DFT results

At the r²SCAN+rVV10 level, orthorhombic scandium(III) sulfide (001) on top of cubic argon(110) shows an interfacial work of separation of 0.24 J/m², a d$_{min}$ (film–substrate) of 3.04 angstrom and a dipole potential step across the interface of 0.73 eV.